First-principles data

MgCdSn2O6 (magnesium cadmium tin oxide) (Pmn21) | DFT-PBEsol (remark: doubtful) | orientationally averaged effective hole mass (harmonic average): 2.704 m_0
Ta2Mo2O11 (tantalum molybdenum oxide) (R-3m) | PBE+D3(BJ) (remark: doubtful) | orientationally averaged effective hole mass (harmonic average): 2.242 m_0